Computed values

| Compound | System | Theory | Remark | Smallest-magnitude principal value of the ⁶⁹Ga hyperfine tensor [MHz] | Middle principal value of A(⁶⁹Ga) by magnitude [MHz] | Principal value of A(⁶⁹Ga) with the greatest magnitude [MHz] |
|---|---|---|---|---|---|---|
| gallium nitride (GaN) | S–Li defect pair (SN–LiGa), charge +1, spin 1, about Cs symmetry, nucleus: Ga with 3 N at 1.91 to 1.93 Å and 1 S at 2.29 Å, 4.87 Å from the atom with the most spin | HSE06 | the isotropic part lacks core polarization | -2.16 | -5.56 | -5.65 |